DFT results

AlRuLa2O6 [R-3, no. 148]
functional: TM
magnetization M: 0.10 μ_B/atom

NiCo2Y3 [P4/mmm, no. 123]
functional: GGA-PBEsol
magnetization M: 0.16 μ_B/atom

AgPtEuGe2 [I-4m2, no. 119]
functional: GGA-PBEsol
remark: not the ground state
magnetization M: 1.36 μ_B/atom

InPdNi2 [P4/mmm, no. 123]
functional: HSE06
remark: doubtful: it relaxed to a cell whose proportions differ from the given one's by over 8%
magnetization M: 0.39 μ_B/atom

MnS2 (manganese disulfide) [R-3m, no. 166]
functional: LDA
magnetization M: 0.93 μ_B/atom

Co2B (dicobalt boride) [C2/m, no. 12]
functional: r2SCAN+rVV10
magnetization M: 0.85 μ_B/atom
measured: Co2B (I4/mcm): saturation moment per atom = 0.507 μB (printed per 3d atom)

VMgO3 [Cmcm, no. 63], +1.6% biaxial strain in the (100) plane, other dimensions held
functional: PBEsol+U
magnetization M: 0.20 μ_B/atom

MoSn2Se6 [C2/m]
functional: r²SCAN
magnetization M: 0.22 μ_B/atom